{"compound": "PbCdTeO6", "space_group": "P-31c", "method": "r2SCAN+rVV10", "magnetic moment [μB per atom]": 0.00}
{"compound": "Ca2La3H13", "space_group": "C2/m", "method": "r2SCAN", "magnetic moment [μB per atom]": 0.00}